Simulation summary

## NaLi2YSb2 in P-3m1
r²SCAN shifted to the HSE06 gap results
refractive index perpendicular to the c axis at 589 nm: 5.15
refractive index n in the crystallographic c direction at λ = 589 nm: 3.43

## LiTl3Zr2S6 in C2/m
r2SCAN meta-GGA results
mean atoms-in-molecules (AIM) charge on Li: 0.91 e
mean atoms-in-molecules (AIM) charge on Tl: 0.63 e
mean atoms-in-molecules (AIM) charge on Zr: 2.20 e
mean atoms-in-molecules (AIM) charge on S: -1.20 e

## LaTc3O12 in R3c
HSE06 hybrid DFT results
calculated minimum direct energy gap: 4.89 eV
calculated fundamental gap including spin–orbit effects: 4.88 eV

## LuCuOS in P4/nmm
r²SCAN + SOC results
hole-band spin splitting: 0.00 meV
valence-band spin-splitting coefficient α: 0.00 eV Å
conduction-band spin splitting: 0.00 meV
k-linear conduction-band spin-splitting coefficient: 0.00 eV Å

## CsPb(BF4)Br2 in P-4m2
r²SCAN+rVV10 results
V/N: 23 Å³ per atom

## Sr2NiPd4Sn3 in P-4m2
r2SCAN meta-GGA results
magnetic moment: 0.0 μB per atom

## Ra5Al5Pb in P-6m2
r2SCAN meta-GGA results
V/N: 36 Å³ per atom

## MnFeIrSi in F-43m
r2SCAN meta-GGA results
optical reflectivity R at 450 nm: 52 %
optical reflectivity R at 550 nm: 48 %
optical reflectivity R at 633 nm: 45 %
optical reflectivity R at 650 nm: 46 %